First-principles data

## (010) Rh1 Y6 Zn5 surface [Cmmm], 14.8 Å film
HISS results
theoretical band-gap energy: 0.00 eV

## Cd2 Mg1 S3 [P3m1]
DD-r²SCANH results
theoretical largest energy gap near the Fermi level: 3.087 eV
theoretical energy separation between the highest filled and lowest empty states: 3.087 eV

## Co1 Mg1 [Fd-3m]
PBEsol+DMFT results
largest paramagnetic-state d-shell local moment at long times: 0.469 μ_B
largest unscreened (instantaneous) d-shell local moment: 1.459 μ_B

## (100) Ca1 Cl2 Cs2 I2 surface [I4/mmm], 13.5 Å film
LDA results
theoretical lowest direct band-gap energy E_dir: 3.492 eV

## SnGe3Si [Cm], In substituting for Ge (site 1 of 6), 1 in 18
PBEsol+D3 results
remark: doubtful: it includes the strain energy of another functional's geometry
substitutional energy: 0.50 eV

## CaF2 [Fm-3m], Te substituting for Ca, 1 in 8
TASK results
total spin moment m_s of the cell: 2.005 μ_B
highest spin moment of any atom: 1.148 μ_B

## (010) double perovskite La2ZnTiO6 surface, 5.6 Å film
BEEF-vdW results
IP: 5.51 eV

## C5 Mo1 Si2 Ta2 [P3m1], B_Si defect (site 1 of 2), 1 in 8
r²SCAN-L results
DOS near E_F (about ±0.4 eV): 0.431 states/eV per atom

## GaAl5 [P-3m1], (10-10) surface, 7.4 Å film
HLE17 results
DOS near E_F (about ±0.2 eV): 0.431 states/eV per atom

## Ni4Zn3Ge [I4/mmm], (100) surface, 3.8 Å film
r2SCAN results
remark: doubtful
DOS near E_F (about ±0.2 eV): 0.600 states/eV per atom

## Cs2 Pd1 Sb2 [Cmcm]
HSE06 results
V/N: 40.4 Å³/atom

## Hf1 Se3 Tl2 [P2_1/m], 2D slab, 1 layer
r2SCAN results
electron affinity χ: 3.13 eV

## (100) Au2 Mn1 Sn6 surface [Immm], 9.0 Å film
HSE06 results
remark: doubtful: it includes the strain energy of another functional's geometry
surface energy γ: 0.60 J m-2

## elpasolite-type K2LiFeF6 [Fm-3m]
GW (G0W0@r²SCAN) results
theoretical largest energy gap near the Fermi level: 7.366 eV
theoretical energy separation between the highest filled and lowest empty states: 7.366 eV

## Bi2 O6 W1 [P4_2/mnm], neutral V_Bi defect, 36-atom cell, from the pure elements
AM05 results
remark: doubtful: it includes the strain energy of another functional's geometry
E_form: 4.78 eV

## In1 Sn1 [I4_1/amd]
WC results
theoretical band-gap energy: 0.00 eV
lab value: In1 Sn1 (phase not stated): band gap = 0 eV (a metal, no gap)

## YRhBi2 [P4/nmm]
r²SCAN+SOC results
DOS near E_F (about ±0.2 eV): 0.691 states/eV per atom

## In6GaSb7 [P1], neutral O interstitial, 28-atom cell
LDA results
theoretical energy separation between the highest filled and lowest empty states: 0.000 eV

## (110) Ba3 Ge2 Zn4 surface [C2/m], 16.5 Å film
HISS results
work function φ: 3.16 eV

## Fe1 Mn4 Ni15 [P4/mmm]
r2SCAN results
formation enthalpy: -0.20 eV per atom

## Si4CGe3 [I-42m], (100) surface, 13.1 Å film
HSE06 results
IP: 5.05 eV

## ZrRh3Ge2 [P63/mmc], (10-10) surface, 3.7 Å film
LDA results
DOS near E_F (about ±0.2 eV): 0.755 states/eV per atom

## CeTi2O6 [P-31m], (11-20) surface, 5.1 Å film
PBEsol results
electron affinity χ: 5.31 eV

## ScAg2InO4 [P-3m1], (10-10) surface, 8.4 Å film
HSE12s results
theoretical band-gap energy: 2.19 eV

## Co2 Ni7 Pd2 Pt1 [I4mm]
HSE06 results
theoretical band-gap energy: 0.00 eV

## O6 Sr2 Ti1 Zr1 [I4/m]
r2SCAN results
length of lattice vector a: 5.651 angstrom
unit-cell parameter c: 8.113 angstrom
density ρ: 5.260 g/cm3
average nearest-neighbor distance ⟨d_NN⟩: 2.111 angstrom
closest atom–atom distance: 1.967 angstrom

## Mg3 Sc1 Zn8 [P3m1], neutral Mg_Zn defect (site 2 of 4), 36-atom cell
PBEsol results
DOS near E_F (about ±0.4 eV): 0.361 states/eV per atom

## Ge2 Hf1 Ni3 [P6_3/mmc], neutral V_Hf defect, 36-atom cell, from the pure elements
r²SCAN+rVV10 results
E_form: 3.29 eV

## Co1 Sn2 [I4/mcm], Ti_Sn defect, 1 in 16
optB86b-vdW results
DOS near E_F (about ±0.4 eV): 0.597 states/eV per atom

## CaMg8Al4 [C2/m], neutral Mg vacancy (14-fold site), 26-atom cell
r2SCAN results
avg. 1NN radial relaxation around the defect (+ outward, − inward): 0.001 angstrom
maximum host-atom displacement: 0.190 angstrom

## Hf1 Ni6 Sb1 [P4/mmm], neutral V_Ni defect (next to 8 Ni and 4 Sb), 32-atom cell, from the pure elements
PBEsol results
E_form: 0.84 eV

## (110) Ga1 Sb1 Sn2 surface [I-42d], 4.5 Å film
HSEsol results
remark: doubtful: it includes the strain energy of another functional's geometry
surface energy γ: 0.64 J m-2